Compound	Symmetry	Case	Functional	Theoretical minimum direct band gap [eV]
TiPtSn2S8	P2/m	-	r2SCAN+D3(BJ)	0.706
trigonal AlB5N6	P3m1, #156	-2.4% equibiaxial strain in (10-10)	PBE0@PBE	7.062
orthorhombic O3SnTi	Amm2, #38	-	r2SCAN	2.135
Ag6Si2O7	P2/c	-	r2SCAN0	2.732